CH3 adsorbed on Ru(0001) was studied in rev-vdW-DF2 (remark: this method missed its lab check), where its adsorption energy E<sub>ads</sub> (negative = bound) equals -2.48 eV and its formation energy ΔE<sub>f</sub> with respect to gaseous CH<sub>4</sub> and H<sub>2</sub> equals -0.02 eV.
the gas-phase ion-pair formation e⁻ + ZnEt2(NH3) → ZnEt(NH3)⁺ + C2H5⁻ + e⁻ was studied in r2SCAN-D4//ωB97X-D3(BJ) (remark: not checked against measurements), where its E<sub>th</sub> (thermochemical, 0 K) equals 8.07 eV.
Within B2GP-PLYP-D3(BJ)//ωB97X-D3(BJ), the gas-phase dissociative electron attachment e⁻ + GeMe3(NMe2) → GeMe3⁻ + NMe2 (remark: not checked against measurements) is found to have an E<sub>th</sub> (thermochemical, 0 K) of 2.12 eV.
wurtzite AlN with 33.3% Lu on the cation sublattice (stress-free, one quasi-random Al32Lu16N48 cell) was studied in r2SCAN (remark: not checked against measurements), where its a lattice parameter equals 3.316 angstrom and its lattice parameter c equals 5.126 angstrom.
the Pca21-Hf<sub>0.75</sub>Zr<sub>0.25</sub>O<sub>2</sub> 90° domain wall (head-to-tail, (101) plane) (a twin that exchanges a and c, by the operation (c,-b,a), cations ordered with one Zr in each 12-atom cell) was studied in HSE06 on r2SCAN+rVV10 geometries (remark: not checked against measurements), where its calculated VBM–CBM gap (of a single domain, on the supercell's k-mesh) equals 5.78 eV, its calculated VBM–CBM gap (with the walls, on the supercell's k-mesh) equals 5.45 eV, its VBM shift relative to a single domain equals 0.30 eV, its conduction band minimum relative to that of a single domain equals -0.03 eV and its size of the potential step across the wall equals 0.25 eV.
one Rh atom on free-standing graphene with a divacancy whose 4 rim atoms are each terminated by one H was studied in rev-vdW-DF2 on r2SCAN+rVV10 geometries (remark: not checked against measurements; leaving the opening costs more), where its E<sub>b</sub> for penetration through the sheet, from the most stable site equals 0.95 eV.
Within r2SCAN, an In atom (bonded to 5 O at 2.07 to 2.37 Å) in amorphous InGaZnO4 of low density (4.75 g/cm³) (defect-free, quenched sample 5) (remark: such values missed their lab check, which had only other elements; a learned potential made the glass) is found to have a ¹¹⁵In C_Q of 253 MHz and an EFG asymmetry parameter η of 0.62.
the reaction cyclo[CH(SiH)CHCHCHCH]* → (Cp)* + SiH* on Sc/Si-terminated ScSi(010) (axes c < a < b) was studied in harmonic transition-state theory on rev-vdW-DF2 (remark: this method missed its lab check on barriers; the program warned about an electronic state; the saddle has no imaginary mode on a rigid slab), where its log10(k<sub>f</sub>/s⁻¹) at 200 °C equals 9.8, its log10(k<sub>f</sub>/s⁻¹) at 300 °C equals 10.3, its log10(k<sub>f</sub>/s⁻¹) at 400 °C equals 10.6 and its 300 °C reverse rate constant per site at unit coverages, log10(k/s⁻¹) equals -1.9.
Within rev-vdW-DF2 on r2SCAN+rVV10 geometries, one Ni atom on free-standing pristine monolayer GaSe (remark: the same calculation in r2SCAN+rVV10 missed its lab check) is found to have a binding energy at the most stable site, relative to the free atom (positive = bound) of 4.03 eV and a saddle-point energy for permeation relative to the free atom of -2.69 eV.
Within scalar-relativistic Hartree-Fock, the Zn–W pair (neutral atoms, isolated) (lowest electronic state found, head-on collision, by centre-of-mass energy) (remark: not checked against measurements) is found to have a distance of closest approach at 300 eV of 0.873 angstrom, a distance of closest approach at 1000 eV of 0.655 angstrom and a distance of closest approach at 3000 eV of 0.4805 angstrom.
H_i in a-In-Ga-O (In:Ga = 2:1) (mean over sites, Fermi level at the conduction band minimum, against ½H2) was studied in HSE06 (remark: a learned potential made the glass; not checked against measurements; some of its traps are shallow in r2SCAN, and may ionise in a larger cell), where its energy required to form the defect in charge state -1 equals 1.03 eV.
Within RPBE//rev-vdW-DF2, AlF adsorbed on W(110) (remark: the same calculation in rev-vdW-DF2 missed its lab check) is found to have an adsorption energy E<sub>ads</sub> (negative = bound) of -2.41 eV and an E<sub>form</sub> (ref. Al(s), HF(g), H<sub>2</sub>(g)) of -2.36 eV.
Within PBEsol ΔSCF on r2SCAN+rVV10 geometries, a Si atom (bonded to 3 Cl and Si; one of 2 alike) of intact adsorbed Si2Cl6 on bare RuAl(110) (coverage 1.00 per nm²) (remark: not checked against measurements; at best metastable, as a reacted form is lower) is found to have a chemical shift of the silicon 2p3/2 binding energy relative to Si with 3 Cl and one Si as neighbours in Si<sub>2</sub>Cl<sub>6</sub> vapour after adding the work function of the surface without adsorbate of -1.74 eV.
Within RPBE//r2SCAN+rVV10, the reaction Zn* + 2 F* + 2 Hhfac(g) → Zn(hfac)2(g) + 2 HF(g) at the added Zn atom (originally bonded to 5 F) on ZnF<sub>2</sub>(110) with an extra ZnF<sub>2</sub> formula unit (1.65 nm² cell) (remark: r2SCAN+rVV10 missed its lab check on which materials etch; a structure isn't fully relaxed) is found to have an overall reaction energy per removed atom of 0.01 eV.
Within RPBE//rev-vdW-DF2, the surface reaction TiI4(ads) + SiCl3(ads) → TiI3(ads) + SiCl3I(ads) on Si-terminated C54 TiSi2(111) (remark: close to its periodic image, so may depend on the cell's size; only an estimate, as no saddle converged; further bonds break past the saddle) is found to have a transition-state energy relative to the separately adsorbed reactants of 1.09 eV.
Within r2SCAN molecular dynamics, one impact of a neutral 25 eV Ar atom on Mo(110), with half a layer of O in threefold hollows (2×1) (incident along the normal, on a line that passes 0.72 Å from O 1.1 Å above the top and 0.97 Å from Mo 0.1 Å below the top, slab at 0 K, depths below the host's highest atom, negative above it) (remark: one trajectory, not a mean) is found to have a ΔE<sub>pot</sub> at 311.5 fs of 6.99 eV.